{"compound": "monoclinic PdNb2Te4", "space_group": "C2/m, #12", "method": "SOGGA", "theoretical band gap [eV]": 0.00}
{"compound": "Ti7In4", "space_group": "R-3m", "system": "+1% uniaxial strain along [0001]", "method": "DFT-PBEsol", "density of states within about 0.4 eV of the Fermi level [states/eV per atom]": 1.335, "spin polarisation near the Fermi level [%]": -3.25, "energy relative to the unstrained cell [meV/atom]": 0.793, "uniaxial stress, positive in tension [GPa]": 1.852}